Computed values

When Pt substituting for Pd (site 1 of 2) in D022 NbPd3 in I4/mmm (1 in 27) is calculated with SevenNet-l3i5 (machine-learned potential), the substitutional energy is -0.41 eV.

When tetragonal CaIn₅Zn in P4/mmm is calculated with HISS, the D(E) averaged from about 0.4 eV below to about 0.4 eV above E_F is 0.348 states/eV per atom.

We ran MACE-MPA-0 (machine-learned potential) on a (11-20)-oriented trigonal CuOSZn surface in P3m1 (film thickness 6.6 Å) and found that its surface formation energy is 0.39 J m-2.

We ran PBEsol+D3 on the neutral point defect V_K (12-fold site) in gamma-CK₂O₃ (24-atom cell, chemical potentials of the pure elements) (remark: doubtful: it includes the strain energy of another functional's geometry) and found that its formation enthalpy is 4.17 eV.

When the point defect Co_Ni in cubic InNi₄Zr in F-43m (1 out of 16) is calculated with HSE06 (remark: doubtful: it includes the strain energy of another functional's geometry), the substitutional energy is 0.90 eV.

We ran rVV10 on rhombohedral Co₃NiO₈ in R-3m and found that its bulk modulus B is 80 GPa.

When BaCaFeN2 in C2/m is calculated with r²SCAN (remark: not the ground state), the D(E) averaged from about 0.2 eV below to about 0.2 eV above E_F is 0.143 states/eV per atom, the spin polarization near E_F is -29.22 % and the max. atomic spin moment m_s is 2.320 μ_B.

When a (100)-oriented tetragonal Ba₄Ca₅Sr₄ surface in I4/m (film thickness 14.8 Å) is calculated with PBEsol, the calculated band gap E_g is 0.00 eV.

We ran r²SCAN+D3(BJ)-ATM on the point defect As_Se (next to 1 Cd and 3 Mg) in orthorhombic Cd₃Mg₂SSe₄ in Imm2 (1 out of 12) and found that its total spin moment per cell is 1 μ_B and its max. atomic spin moment m_s is 0.419 μ_B.

We ran r²SCAN on Ni substituting for Co (next to 2 Ge and 2 P) in Ca2Co4Ge3P in P4mm (12.5% Ni) and found that its D(E) averaged from about 0.4 eV below to about 0.4 eV above E_F is 0.463 states/eV per atom, its spin polarization near E_F is 7.56 %, its total spin moment per cell is 2.362 μ_B and its max. atomic spin moment m_s is 0.896 μ_B.

When Mg substituting for Li (4-fold site) in K2Li3I5 in C2/m (1 in 9) is calculated with r²SCAN, the total spin moment per cell is 1 μ_B and the max. atomic spin moment m_s is 0.385 μ_B.

When cubic Cl₆Cs₂MnTl in Fm-3m is calculated with PBEsol (remark: without LO-TO splitting), the highest optical phonon frequency at Γ is 252 1/cm.

When Pt3Pd13 in Amm2 is calculated with r²SCAN, the D(E) averaged from about 0.4 eV below to about 0.4 eV above E_F is 1.611 states/eV per atom.

We ran HLE16 on a (110)-oriented tetragonal Br₂ClIn₂K surface in I4/mmm (film thickness 12.9 Å) and found that its electron affinity χ is 2.30 eV.

When the point defect Pt_Ag in tetragonal AgAu₅ in P4/mmm (1 out of 4) is calculated with r²SCAN+rVV10, the substitutional energy is 0.14 eV.

When the neutral point defect v_V in tetragonal Ir₃V₂Zn in P4/mmm (24-site supercell) is calculated with PBEsol, the D(E) averaged from about 0.4 eV below to about 0.4 eV above E_F is 0.769 states/eV per atom.

We ran r²SCAN+rVV10 on a two-dimensional crystal of rhombohedral ClSc in R-3m (3 ML) and found that its D(E) averaged from about 0.2 eV below to about 0.2 eV above E_F is 1.620 states/eV per atom.

When monoclinic Br₂F₄GeNa₂Sn in Pm is calculated with PET-MAD-S 1.6 (machine-learned potential), the formation energy per atom is -2.14 eV per atom.

We ran WC on triclinic Ba₄Ni₇P₁₂Pt in P-1 (remark: doubtful: it includes the strain energy of another functional's geometry) and found that its mixing energy relative to BaPt₂P₃ and BaNi₂P₃ in the P21/c structure is 0.433 meV atom⁻¹.

When the neutral point defect V_Ta in orthorhombic MoTaW₂ in Imm2 (36-atom cell, chemical potentials of the pure elements) is calculated with r²SCAN, the formation enthalpy is 4.96 eV.

When a (110)-oriented orthorhombic KSe₃Tl surface in Cmc2₁ (film thickness 12.0 Å) is calculated with HISS+SOC, the calculated band gap E_g is 1.79 eV.

When trigonal AgCo in P3m1 is calculated with PBEsol+DMFT, the largest paramagnetic-state d-shell local moment at long times is 1.157 μ_B, the largest instantaneous d-electron local moment is 1.735 μ_B and the quasiparticle mass enhancement is 3.032.

We ran r²SCAN+rVV10 on the point defect Ge_As in tetragonal AsMnPd₅ in P4/mmm (1 out of 4) and found that its D(E) averaged from about 0.4 eV below to about 0.4 eV above E_F is 0.330 states/eV per atom, its spin polarization near E_F is 21.86 %, its total spin moment per cell is 17.98 μ_B and its max. atomic spin moment m_s is 4.306 μ_B.

We ran MS0 on the neutral point defect V_Pd in cubic AsPdRu in F-43m (48-site supercell) and found that its D(E) averaged from about 0.4 eV below to about 0.4 eV above E_F is 0.522 states/eV per atom.